Computed values

WMo3Se3Te5 (space group Pm, monoclinic), neutral missing Te atom (site 3 of 5), 24-atom supercell; r2SCAN+rVV10; electronic density of states near the Fermi level (within about 0.4 eV): 0.356 states/eV per atom